Simulation summary

crystal  symmetry  functional  L* (CIELAB colour)  colour parameter a*  CIELAB b*  C* value in CIELAB color space
NiAgIn  Cmcm  r²SCAN  75  -1  -1  1